DFT results

tetragonal Bi2SnHg in I-42d by r2SCAN+rVV10 => nearest-neighbour Hg–Bi distance 2.89 angstrom, nearest-neighbour Sn–Bi distance 2.92 angstrom
triclinic TlRbGeO3 in P-1 by r2SCAN shifted to the HSE06 gap => threshold energy for direct absorption of 1 per micrometer 4.18 eV, computed onset energy in excess of the band gap E_g 0.37 eV, threshold energy for direct absorption of 10 per micrometer 4.54 eV, direct optical absorption coefficient α at λ = 589 nm 0.00 per μm, ideal solar cell efficiency for a 0.5 μm thick absorber with direct absorption only 0.0 %
La2Au3Sn6 in Cmcm by r2SCAN meta-GGA => ρλ product along the least favorable axis 34.9 ×10⁻¹⁶ Ω m²
monoclinic Pd2Sc2Si in C2/c by r2SCAN meta-GGA => imaginary part of the interband dielectric function at 3 eV 10, imaginary part of the interband dielectric function at 5 eV 9.1
trigonal SnBi4S7 in P-3m1 by HSE06 hybrid DFT => computed band-gap energy 1.07 eV
rhombohedral Ba2NBr in R3m by r2SCAN+rVV10 shifted to the HSE06 gap => refractive index extrapolated to infinite wavelength 2.25, high-frequency dielectric constant 5.06, refractive index at 589 nm 2.44, long-wavelength birefringence 0.018, 589 nm birefringence 0.005, threshold energy for direct absorption of 1 per micrometer 2.44 eV
triclinic Pb4Rb2O7 in P-1 by r2SCAN meta-GGA => average atomic basin volume of rubidium from Bader analysis 25.3 Å^3, average atomic basin volume of lead from Bader analysis 21.7 Å^3, average atomic basin volume of oxygen from Bader analysis 16.0 Å^3
tetragonal ZrSc2La in P4/mmm by r2SCAN meta-GGA => energy width ΔE of the hyperbolic window 0.00 eV, average interband ε₂ between 800 and 2500 nm 43
C15H10F5NO in Cc by HSE06 hybrid DFT => computed minimum direct band gap 4.65 eV, computed E_gap with SO coupling 4.63 eV
tetragonal Rh3Hf2Ca in P4/mmm by r2SCAN meta-GGA (remark: metallic, and in good metals electrons carry most of the heat) => ratio of bulk modulus to shear modulus 2.39, longitudinal speed of sound 4.21 km/s, transverse wave speed c_T 2.18 km/s, Debye sound velocity v_D 2.44 km/s, Debye temperature T_D 275 K, theoretical minimum κ_L 0.68 W/m-K
monoclinic MoZnCa2O6 in P2_1/c by r2SCAN meta-GGA => computed minimum direct band gap 2.67 eV
C19H15NO4 in P-1 by r2SCAN+rVV10 => m_h* at 11° from [110] 4.6 mₑ, m_h* along [1−10] 17 mₑ, hole effective mass at 2 degrees from the direction perpendicular to the ab plane 49 mₑ
monoclinic TiMgAc2S6 in C2/m by r2SCAN meta-GGA => average electron effective mass 1.20 mₑ
orthorhombic Sn2RuCa in Cmcm by r2SCAN meta-GGA => R at λ = 450 nm 43 %, R at λ = 550 nm 42 %, R at λ = 633 nm 45 %, R at λ = 650 nm 45 %
rhombohedral VGaIn2O6 in R3 by r2SCAN+U => V/N 11.2 Å3/atom
tetragonal Co9WNb2 in P4/mmm by r2SCAN meta-GGA => V/N 11.7 Å3/atom
cubic CrNi3Se4 in P-43m by r2SCAN meta-GGA => Ni 3d projected DOS at the Fermi level (states/eV per Ni atom) 1.00, Cr 3d projected DOS at the Fermi level (states/eV per Cr atom) 0.65, Se 4p projected DOS at the Fermi level (states/eV per Se atom) 0.42
orthorhombic Al3NiZr in Pnma by r2SCAN meta-GGA => V/N 15.8 Å3/atom
rhombohedral ZnCdAsBr in R3m by r2SCAN+rVV10 => imaginary part of the interband dielectric function at 3 eV 3.2, imaginary part of the interband dielectric function at 5 eV 5.6
rhombohedral Al7Au3Pr in R-3c by r2SCAN meta-GGA => R at λ = 450 nm 56 %, R at λ = 550 nm 59 %, R at λ = 633 nm 59 %, R at λ = 650 nm 59 %
orthorhombic AlAuCu2 in Pmmn by r2SCAN meta-GGA => DOS at E_F 0.27 per eV per atom
monoclinic OsScCa2O6 in P2_1/c by r2SCAN meta-GGA => elastic stiffness C44 92.9 GPa, elastic stiffness C55 77.6 GPa, elastic stiffness C66 107 GPa, elastic stiffness C15 -3.5 GPa, elastic stiffness C25 -0.6 GPa, elastic stiffness C35 1.9 GPa
NiPtF6 in R-3 by HSE06 hybrid DFT => largest sphere-integrated Ni moment magnitude 1.76 μ_B
cubic GaPtFeTi in F-43m by r2SCAN meta-GGA => n(Ga 4s) per atom summed over filled states 1.2, mean energy of the filled gallium 4s states measured from the Fermi level -7.69 eV, n(Ga 4p) per atom summed over filled states 2.7, mean energy of the filled gallium 4p states measured from the Fermi level -3.84 eV